At the LAK on r2SCAN geometries level, a Zn atom (bonded to 4 O; 3.92 Å from the defect) at an O vacancy holding one H (charge -1; as H on metal; the missing O was bonded to 2 In and 1 Ga; nearest metals Ga at 1.7 Å, In at 1.8 Å, In at 2.2 Å, Ga at 3.3 Å and Zn at 3.5 Å) in InGaZnO4 (amorphous, quench rate = 3 K/ps) (remark: such values missed their lab check; a learned potential made the glass; it may ionize in a larger cell; metals trap two of the electrons, and in HSE06 such forms are almost never as stable as charge +1) shows a ⁶⁷Zn NMR quadrupolar coupling parameter C_Q of -24.3 MHz.